{"formula": "HgCs", "sg": "Pm-3m", "xc": "vdW-DF3-opt2", "remark": "doubtful", "energy relative to the P-1 structure [meV/atom]": 27.09}
{"formula": "NCl", "sg": "Fm-3m", "xc": "RPA@r2SCAN", "remark": "doubtful: it includes the strain energy of another functional's geometry", "energy relative to the P-1 structure [meV/atom]": 2713}
{"formula": "InBa", "sg": "Cmcm", "xc": "rMS-RPBEl", "remark": "doubtful: it includes the strain energy of another functional's geometry", "energy relative to the P-1 structure [meV/atom]": 27.79}
{"formula": "CsIBr6", "sg": "P-1", "case": "initialized in the P1 phase", "xc": "TM", "energy relative to the P-1 structure [meV/atom]": 0.00}